Cu2HgGeTe2Se2 (space group C2, #5), F replacing Te, at the chemical potential limit most favorable to the defect by r2SCAN+rVV10 with HSE06 band edges -> formation energy (charge +1, Fermi level at VBM) 1.07 eV, formation energy (charge 0, Fermi level at VBM) 1.49 eV, formation energy (charge -1, Fermi level at VBM) 2.28 eV
Hg4SeS3 (space group Pmn21, #31), vacant Se site, at the chemical potential limit most favorable to the defect by r2SCAN+rVV10 with HSE06 band edges (remark: further charges may be stable) -> formation energy ΔEf with the Fermi level at the center of the bandgap 0.07 eV
BaIrGe3 (space group I4mm, #107), (001) facet, terminated by a half-occupied layer of Ba, with Ge beneath and, on the other side, terminated by a half-occupied layer of Ba, with Ir beneath by r2SCAN -> average surface energy 1.10 J/m2, average of the principal surface stresses (mean of both faces, tension positive) 0.9 N/m
orthorhombic FeS2, (100) facet, S-terminated, with Fe beneath, from the bulk band edges by r2SCAN -> E_vac − E_VBM 5.88 eV
Zr8N5 (space group P-4m2, #115), (001) facet, Zr-terminated, with ZrN beneath and, on the other side, Zr-terminated, with N beneath by r2SCAN -> average surface energy 1.75 J/m2, average of the principal surface stresses (mean of both faces, tension positive) 2.8 N/m
Mg2Cd2TeSe3 (space group C2, #5), F replacing Se, 4c site (0.25, 0.24, 0.26), most favorable growth conditions for this defect by r2SCAN+rVV10 with HSE06 band edges -> formation energy (charge +1, Fermi level at VBM) -0.09 eV, formation energy (charge 0, Fermi level at VBM) 2.05 eV, formation energy (charge -1, Fermi level at VBM) 3.47 eV
HgSn3SbP (space group P21/m, #11), (100) facet, Sn-terminated, with Hg beneath by r2SCAN+rVV10 -> shift of the outer Sn atoms toward the vacuum, relative to the slab midplane -0.09 Å
MgTe2O5 (space group Pbcn, #60), H at an interstitial site by r2SCAN with HSE06 band edges (remark: further charges may be stable) -> transition level ε(+/−) measured from the VBM 2.04 eV, transition level ε(+/−) measured down from the CBM 1.33 eV
CdZn3Te4 (space group P-43m, #215), Co replacing Zn by r2SCAN+rVV10 with HSE06 band edges -> number of unpaired spins in charge state 0 3, number of unpaired spins in charge state -1 2
Ba2MgAs2 (space group Cmc21, #36), native Mg interstitial, at the chemical potential limit most favorable to the defect by r2SCAN+rVV10 with HSE06 band edges (remark: further charges may be stable) -> formation energy ΔEf with the Fermi level at the center of the bandgap 1.02 eV
AcSF (space group P4/nmm), S vacancy, in the growth that favours it most by r2SCAN with HSE06 band edges (remark: further charges may be stable) -> formation energy ΔEf with the Fermi level at the center of the bandgap -1.79 eV
C18H36La2O18S6 (space group P-1, #2), (01-1) facet, terminated by H (out of CH2), with O, H (out of H2S), a half-occupied layer of H, HS (out of H2S), CH (out of CH2) and CO beneath, from the bulk band edges by r2SCAN+rVV10 -> electron affinity (EA) 1.46 eV
Al2(SO4)(OH)3Cl·6H2O (space group C2/c), (31-1) surface, ending in H (out of O2H3) over 2 H, half a plane of O, H, O2H2 (out of O2H3) and OH by r2SCAN+rVV10 -> shift of the outer H atoms toward the vacuum, relative to the slab midplane -0.58 Å
InSiO3 (space group P-31m, #162) by r2SCAN -> ΔEf -2.37 eV atom⁻¹
hexagonal Fe3Sn, neutral vacant Fe site, under iron-rich conditions by r2SCAN -> formation enthalpy 0.83 eV
SrLaMgTaO6 (space group Pc, #7), Ca replacing La by HSE06 -> transition level ε(+/−) measured from the VBM 0.83 eV, transition level ε(+/−) measured down from the CBM 4.97 eV